{"formula": "amorphous HfO2 with 6.7 OH per nm², carrying the product of Ru(tmm)(CO)3 → Ru(tmm)(CO)2* + CO", "case": "reaction Ru(tmm)(CO)2* + H2 → RuH(CO)2(tmm·H)* (and then RuC6H8O2 leaves to the gas), 1.19 nm² periodic slab, gas held at 10 Pa", "xc": "transition-state theory on ωB97M-V//r2SCAN+rVV10", "remark": "not checked against measurements; an upper limit; one patch of a glass that a learned potential made", "log10 of the net rate per site in s⁻¹, ignoring competing reactions (150 °C)": -3.3, "log10 of the net rate per site in s⁻¹, ignoring competing reactions (250 °C)": -1.9, "log10 of the net rate per site in s⁻¹, ignoring competing reactions (350 °C)": -0.9, "log10 of the net rate per site in s⁻¹, ignoring competing reactions (450 °C)": -0.2}
{"formula": "bare TiN(100) slab", "case": "reaction Ru(tmm)(CO)3 → Ru(tmm)(CO)2* + CO* (Ru(tmm)(CO)3 = tricarbonyl(trimethylenemethane)ruthenium) at a full inhibitor layer of 1,3-dimethylimidazol-2-ylidene (bound by IMe → C5H7N2* + ½ H2; 3.4 per nm²), 1.78 nm² periodic slab, gas held at 10 Pa", "xc": "transition-state theory on r2SCAN+rVV10", "remark": "not checked against measurements; a product has no bond to the surface, and might desorb; an unconfirmed saddle; its electronic state is in doubt; the product can fall back, so it assumes a further step that takes 1 s; with estimated vibrations", "log10 of the net rate per site in s⁻¹, ignoring competing reactions (150 °C)": -11.5, "log10 of the net rate per site in s⁻¹, ignoring competing reactions (250 °C)": -11.9, "log10 of the net rate per site in s⁻¹, ignoring competing reactions (350 °C)": -12.1}
{"formula": "amorphous RuO2 film on Ru(0001) bearing 3.8 OH/nm² (model of the native oxide on Ru)", "case": "reaction C4H9S* → C4H9* + S* at a full inhibitor layer of butanethiol (bound by BuSH + OH* → C4H9S* + H2O; 3.8 per nm²), 1.57 nm² of surface per supercell", "xc": "transition-state theory on rev-vdW-DF2//r2SCAN+rVV10", "remark": "r2SCAN+rVV10 missed its lab check on layers' densities and losses; a structure isn't fully relaxed; its electronic state is in doubt; one patch of a glass that a learned potential made; the loss may only thin the layer; the product can fall back, so it assumes a further step that takes 1 s; the products may lie far above their lowest places; with estimated vibrations", "log10 of the net rate per site in s⁻¹, ignoring competing reactions (150 °C)": -13.6, "log10 of the net rate per site in s⁻¹, ignoring competing reactions (250 °C)": -11.1, "log10 of the net rate per site in s⁻¹, ignoring competing reactions (350 °C)": -9.3, "log10 of the net rate per site in s⁻¹, ignoring competing reactions (450 °C)": -8.1}
{"formula": "bare β-Mo2N(001)", "case": "reaction MoCl5 → MoCl4* + Cl*, 1.44 nm² periodic slab, gas held at 10 Pa", "xc": "transition-state theory on optB88-vdW//r2SCAN+rVV10", "remark": "r2SCAN+rVV10 missed its lab check on sticking probabilities; its electronic state is in doubt; r2SCAN+rVV10's magnetism here may be an artefact; the slab has a lower form", "log10 of the net rate per site in s⁻¹, ignoring competing reactions (150 °C)": 4.2, "log10 of the net rate per site in s⁻¹, ignoring competing reactions (250 °C)": 4.0, "log10 of the net rate per site in s⁻¹, ignoring competing reactions (350 °C)": 3.7, "log10 of the net rate per site in s⁻¹, ignoring competing reactions (450 °C)": 3.3}
{"formula": "(0001) surface of β-Si3N4 with 6.0 OH and 6.0 NH groups per square nanometre", "case": "reaction O-H* + Si(nPr)(OMe)3 → O-Si(nPr)(OMe)2* + MeOH (Si(nPr)(OMe)3 = trimethoxy(propyl)silane), 1.50 nm² periodic slab, gas held at 10 Pa", "xc": "transition-state theory on rev-vdW-DF2//r2SCAN+rVV10", "remark": "this method missed its lab check on sticking probabilities; a lower path may exist; the slab has a lower form", "log10 of the net rate per site in s⁻¹, ignoring competing reactions (150 °C)": -6.7, "log10 of the net rate per site in s⁻¹, ignoring competing reactions (250 °C)": -6.2, "log10 of the net rate per site in s⁻¹, ignoring competing reactions (350 °C)": -5.8, "log10 of the net rate per site in s⁻¹, ignoring competing reactions (450 °C)": -5.5}
{"formula": "clean W(110)", "case": "reaction HfCpCl3 → C5H4Cl3Hf* + H* (by C-H scission; HfCpCl3 = trichloro(cyclopentadienyl)hafnium) at a full inhibitor layer of aniline (bound by aniline → C6H6N* + ½ H2; 2.7 per nm²), 1.48 nm² periodic slab, gas held at 10 Pa", "xc": "transition-state theory on optB88-vdW//r2SCAN+rVV10", "remark": "not checked against measurements; assumes that the H is carried off; with estimated vibrations", "log10 of the net rate per site in s⁻¹, ignoring competing reactions (150 °C)": -9.8, "log10 of the net rate per site in s⁻¹, ignoring competing reactions (250 °C)": -8.3, "log10 of the net rate per site in s⁻¹, ignoring competing reactions (350 °C)": -7.2}
{"formula": "bare W-terminated (0001) WC", "case": "reaction RuCp2 → C10H9Ru* + H* (by C-H scission; RuCp2 = bis(cyclopentadienyl)ruthenium), 0.88 nm² periodic slab, gas held at 10 Pa", "xc": "transition-state theory on r2SCAN+rVV10", "remark": "this method missed its lab check on sticking probabilities; a lower, reacted state exists; the adsorbed molecule has a nearly broken bond; the saddle may be that of another motion", "log10 of the net rate per site in s⁻¹, ignoring competing reactions (150 °C)": 4.2, "log10 of the net rate per site in s⁻¹, ignoring competing reactions (250 °C)": 4.2, "log10 of the net rate per site in s⁻¹, ignoring competing reactions (350 °C)": 4.1, "log10 of the net rate per site in s⁻¹, ignoring competing reactions (450 °C)": 4.1}
{"formula": "bare Mo(110)", "case": "reaction MoO2Cl2 → MoO2Cl2* (between the inhibitors) at a full inhibitor layer of CF3C2H4SH (bound by CF3C2H4SH → C3H4SF3* + ½ H2; 5.9 per nm²), 1.54 nm² cell, gas at 10 Pa", "xc": "transition-state theory on optB88-vdW//r2SCAN+rVV10", "remark": "not checked against measurements; from a constrained structure, not a true saddle; its electronic state is in doubt; other bonds change too; the inhibitors move aside, over an unknown barrier; the top may be a constrained point on the way into the layer; with estimated vibrations", "log10 of the net rate per site in s⁻¹, ignoring competing reactions (250 °C)": -30.1, "log10 of the net rate per site in s⁻¹, ignoring competing reactions (400 °C)": -23.5, "log10 of the net rate per site in s⁻¹, ignoring competing reactions (550 °C)": -19.3}
{"formula": "bare Ru(0001)", "case": "reaction Hf(NMe2)4 → Hf(NMe2)3* + NMe2* (Hf(NMe2)4 = tetrakis(dimethylamido)hafnium) at a full inhibitor layer of 1,2-ethanedithiol (bound by ethanedithiol → C2H5S2* + ½ H2; 3.2 per nm²), less one molecule per cell,, 1.57 nm² cell, gas at 10 Pa", "xc": "transition-state theory on r2SCAN+rVV10", "remark": "not checked against measurements; an unconfirmed saddle; the inhibitors move aside, over an unknown barrier; the product can fall back, so it assumes a further step that takes 1 s; with estimated vibrations", "log10 of the net rate per site in s⁻¹, ignoring competing reactions (150 °C)": -13.2, "log10 of the net rate per site in s⁻¹, ignoring competing reactions (250 °C)": -14.5, "log10 of the net rate per site in s⁻¹, ignoring competing reactions (350 °C)": -15.4}
{"formula": "NiSi(010) (bare, space group Pnma, shortest axis b)", "case": "reaction [C4H9S]* + Ru(tmm)(CO)3 → [C4H9S]Ru(tmm)(CO)2* + CO (Ru(tmm)(CO)3 = tricarbonyl(trimethylenemethane)ruthenium) at a full inhibitor layer of butanethiol (bound by BuSH → C4H9S* + H*; 4.4 per nm²), less one molecule per cell,, 1.13 nm² periodic slab, gas held at 10 Pa", "xc": "transition-state theory on optB88-vdW//r2SCAN+rVV10", "remark": "not checked against measurements; a spectator ligand has slipped on or left its metal; from a constrained structure, not a true saddle; other bonds change too; the product can fall back, so it assumes a further step that takes 1 s; the products lie above the transition state; the reference layer relaxed to a lower form; the slab has a lower form; with estimated vibrations", "log10 of the net rate per site in s⁻¹, ignoring competing reactions (150 °C)": -26.9, "log10 of the net rate per site in s⁻¹, ignoring competing reactions (250 °C)": -24.4, "log10 of the net rate per site in s⁻¹, ignoring competing reactions (350 °C)": -20.6}
{"formula": "amorphous Al2O3 surface bearing 7.2 OH groups per nm²", "case": "reaction MoCl5 → MoCl4* + Cl* at a full inhibitor layer of (dimethylamino)dimethyl(3,3,3-trifluoropropyl)silane (bound by SiMe2(C2H4CF3)(NMe2) + H* → SiC5H10F3* + C2H7N; 1.8 per nm²), 1.11 nm² periodic slab, gas held at 10 Pa", "xc": "transition-state theory on rev-vdW-DF2//r2SCAN+rVV10", "remark": "not checked against measurements; a product has no bond to the surface, and might desorb; a surface atom is drawn up, over an unknown barrier; an unconfirmed saddle; one patch of a glass that a learned potential made; other bonds change too; the product can fall back, so it assumes a further step that takes 1 s; the slab has a lower form; with estimated vibrations", "log10 of the net rate per site in s⁻¹, ignoring competing reactions (250 °C)": -6.1, "log10 of the net rate per site in s⁻¹, ignoring competing reactions (400 °C)": -5.6, "log10 of the net rate per site in s⁻¹, ignoring competing reactions (550 °C)": -6.8}
{"formula": "amorphous TiO2 with 4.1 OH per nm²", "case": "reaction O-H* + TiCl4 → O-TiCl3* + HCl at a full inhibitor layer of (dimethylamino)trimethylsilane (bound by SiMe3(NMe2) + H* → SiC3H9* + C2H7N; 3.4 per nm²), less one molecule per cell,, 1.46 nm² cell, gas at 10 Pa", "xc": "transition-state theory on optB88-vdW//r2SCAN+rVV10", "remark": "not checked against measurements; one patch of a glass that a learned potential made; with estimated vibrations", "log10 of the net rate per site in s⁻¹, ignoring competing reactions (150 °C)": 2.6, "log10 of the net rate per site in s⁻¹, ignoring competing reactions (250 °C)": 1.9, "log10 of the net rate per site in s⁻¹, ignoring competing reactions (350 °C)": 1.4}
{"formula": "α-cristobalite SiO2(101) surface with a single-silanol density of 4.9 nm⁻²", "case": "reaction O-H* + MoCl5 → O-MoCl4* + HCl, 1.63 nm² periodic slab, gas held at 10 Pa", "xc": "transition-state theory on HSE06-D3(BJ)//r2SCAN+rVV10", "remark": "r2SCAN+rVV10 missed its lab check on sticking probabilities; a lower path may exist; a proton moves first, over the path's highest saddle; includes a surface proton's move", "log10 of the net rate per site in s⁻¹, ignoring competing reactions (150 °C)": 3.7, "log10 of the net rate per site in s⁻¹, ignoring competing reactions (250 °C)": 2.7, "log10 of the net rate per site in s⁻¹, ignoring competing reactions (350 °C)": 1.9, "log10 of the net rate per site in s⁻¹, ignoring competing reactions (450 °C)": 1.4}
{"formula": "W native oxide, modeled as a-WO3 with 4.1 OH/nm²", "case": "reaction O-H* + MoCl5 → O-MoCl4* + HCl at a full inhibitor layer of 3-hexyne (bound by hexyne + H* → C6H11*; 2.7 per nm²), less one molecule per cell,, 1.46 nm² periodic slab, gas held at 10 Pa", "xc": "transition-state theory on HSE06-D3(BJ)//r2SCAN+rVV10", "remark": "not checked against measurements; from a constrained structure, not a true saddle; one patch of a glass that a learned potential made; the products lie above the transition state; with estimated vibrations", "log10 of the net rate per site in s⁻¹, ignoring competing reactions (250 °C)": -1.1, "log10 of the net rate per site in s⁻¹, ignoring competing reactions (400 °C)": -0.9, "log10 of the net rate per site in s⁻¹, ignoring competing reactions (550 °C)": -0.8}
{"formula": "bare Cu(111)", "case": "reaction [C6H6N]* + TiI4 → I* + [C6H6N]TiI3 at a full inhibitor layer of aniline (bound by aniline → C6H6N* + ½ H2; 5.4 per nm²), 1.48 nm² cell, gas at 10 Pa", "xc": "transition-state theory on r2SCAN+rVV10", "remark": "not checked against measurements; a lower path may exist; from a constrained structure, not a true saddle; the final products' energy is unknown; with estimated vibrations", "log10 of the net rate per site in s⁻¹, ignoring competing reactions (250 °C)": -60.1, "log10 of the net rate per site in s⁻¹, ignoring competing reactions (400 °C)": -46.9, "log10 of the net rate per site in s⁻¹, ignoring competing reactions (550 °C)": -38.4}
{"formula": "Si(100)-(2×1), with one NH2 and one H on each dimer, and every NH2 on the same side of the row", "case": "reaction N-H* + MoO2Cl2 → N-MoO2Cl* + HCl at a full inhibitor layer of butanethiol (bound by BuSH + NH2* → C4H9S* + NH3; 3.4 per nm²), less one molecule per cell,, 1.18 nm² cell, gas at 10 Pa", "xc": "transition-state theory on optB88-vdW//r2SCAN+rVV10", "remark": "not checked against measurements; an unconfirmed saddle; with estimated vibrations", "log10 of the net rate per site in s⁻¹, ignoring competing reactions (250 °C)": -0.7, "log10 of the net rate per site in s⁻¹, ignoring competing reactions (400 °C)": -0.6, "log10 of the net rate per site in s⁻¹, ignoring competing reactions (550 °C)": -0.7}
{"formula": "wurtzite ZnO(0001) surface hydroxylated with 5.6 OH/nm² at bridging sites", "case": "reaction [C4H9S]* + Ru(EtCp)2 → EtCp* + [C4H9S]Ru(EtCp) (Ru(EtCp)2 = bis(ethylcyclopentadienyl)ruthenium) at a full inhibitor layer of butanethiol (bound by BuSH + OH* → C4H9S* + H2O; 5.5 per nm²), 1.44 nm² periodic slab, gas held at 10 Pa", "xc": "transition-state theory on rev-vdW-DF2//r2SCAN+rVV10", "remark": "not checked against measurements; from a constrained structure, not a true saddle; the final products' energy is unknown; the polar slab has an unscreened field; with estimated vibrations", "log10 of the net rate per site in s⁻¹, ignoring competing reactions (150 °C)": -102.5, "log10 of the net rate per site in s⁻¹, ignoring competing reactions (250 °C)": -83.0, "log10 of the net rate per site in s⁻¹, ignoring competing reactions (350 °C)": -69.8}
{"formula": "clean Co(0001)", "case": "reaction [C5H7O2]* + CoCp(CO)2 → [C5H7O2]Co(C5H5)(CO)* + CO (CoCp(CO)2 = dicarbonyl(cyclopentadienyl)cobalt) at a full inhibitor layer of acetylacetone (enol) (bound by Hacac → C5H7O2* + ½ H2; 2.7 per nm²), 1.47 nm² periodic slab, gas held at 10 Pa", "xc": "transition-state theory on optB88-vdW//r2SCAN+rVV10", "remark": "not checked against measurements; a higher saddle may lie on the way; no saddle was found; the products lie above the transition state; with estimated vibrations", "log10 of the net rate per site in s⁻¹, ignoring competing reactions (150 °C)": -16.8, "log10 of the net rate per site in s⁻¹, ignoring competing reactions (250 °C)": -13.9, "log10 of the net rate per site in s⁻¹, ignoring competing reactions (350 °C)": -11.8}
{"formula": "clean Ta(110)", "case": "reaction MoCl5 → MoCl4* + Cl* at a full inhibitor layer of aniline (bound by aniline → C6H6N* + ½ H2; 2.4 per nm²), 1.23 nm² periodic slab, gas held at 10 Pa", "xc": "transition-state theory on r2SCAN+rVV10", "remark": "not checked against measurements; a product has no bond to the surface, and might desorb; the adsorbed precursor is ionized, so this holds only at about one per cell; the product can fall back, so it assumes a further step that takes 1 s; with estimated vibrations", "log10 of the net rate per site in s⁻¹, ignoring competing reactions (250 °C)": 4.1, "log10 of the net rate per site in s⁻¹, ignoring competing reactions (400 °C)": 3.9, "log10 of the net rate per site in s⁻¹, ignoring competing reactions (550 °C)": 0.9}
{"formula": "OH-terminated amorphous Ta2O5 (4.7 OH per nm²) carrying O-Ru(C5H5)(CO)2* formed via O-H* + RuCpEt(CO)2 → O-Ru(C5H5)(CO)2* + C2H6", "case": "reaction Ru(C5H5)(CO)2* + H2 → RuH(CO)2* + CpH, 1.27 nm² periodic slab, gas held at 10 Pa", "xc": "transition-state theory on r2SCAN+rVV10", "remark": "not checked against measurements; a higher saddle may lie on the way; one patch of a glass that a learned potential made; other bonds change too; the slab has a lower form", "log10 of the net rate per site in s⁻¹, ignoring competing reactions (150 °C)": -13.2, "log10 of the net rate per site in s⁻¹, ignoring competing reactions (250 °C)": -10.2, "log10 of the net rate per site in s⁻¹, ignoring competing reactions (350 °C)": -8.2, "log10 of the net rate per site in s⁻¹, ignoring competing reactions (450 °C)": -6.8}
{"formula": "amorphous MoO3 with 4.1 OH/nm² (model of the native oxide on Mo)", "case": "reaction O-H* + HfCl4 → O-HfCl3* + HCl at a full inhibitor layer of ethanol (bound by EtOH + OH* → C2H5O* + H2O; 3.4 per nm²), less one molecule per cell,, 1.46 nm² periodic slab, gas held at 10 Pa", "xc": "transition-state theory on r2SCAN+rVV10", "remark": "not checked against measurements; from a constrained structure, not a true saddle; one patch of a glass that a learned potential made; the products lie above the transition state; with estimated vibrations", "log10 of the net rate per site in s⁻¹, ignoring competing reactions (150 °C)": -2.5, "log10 of the net rate per site in s⁻¹, ignoring competing reactions (250 °C)": 1.1, "log10 of the net rate per site in s⁻¹, ignoring competing reactions (350 °C)": 3.0}
{"formula": "clean Pt(111)", "case": "reaction Ru(tmm)(CO)3 → Ru(tmm)(CO)2* + CO* (Ru(tmm)(CO)3 = tricarbonyl(trimethylenemethane)ruthenium) at a full inhibitor layer of pyridine (bound by pyridine → C5H4N* + ½ H2; 4.2 per nm²), 1.67 nm² periodic slab, gas held at 10 Pa", "xc": "transition-state theory on optB88-vdW//r2SCAN+rVV10", "remark": "not checked against measurements; an unconfirmed saddle; with estimated vibrations", "log10 of the net rate per site in s⁻¹, ignoring competing reactions (150 °C)": -16.7, "log10 of the net rate per site in s⁻¹, ignoring competing reactions (250 °C)": -13.9, "log10 of the net rate per site in s⁻¹, ignoring competing reactions (350 °C)": -11.9}